DFT results

HSE06+SOC gives Ge3As2Te6 (R3m) an intrinsic Seebeck coefficient along the a axis at room temperature of 46 μV K⁻¹, an intrinsic Seebeck coefficient along the a axis at 900 K of 16 μV K⁻¹, an undoped c-axis Seebeck coefficient at room temperature of 48 μV K⁻¹, an undoped c-axis Seebeck coefficient at 600 K of 52 μV K⁻¹ and an undoped c-axis Seebeck coefficient at 900 K of 42 μV K⁻¹. HSE06+SOC predicts that Mo2Sr3N6 (Imm2) has an intrinsic Seebeck coefficient along the a axis at 900 K of -1009 μV K⁻¹ and an undoped c-axis Seebeck coefficient at 900 K of 519 μV K⁻¹.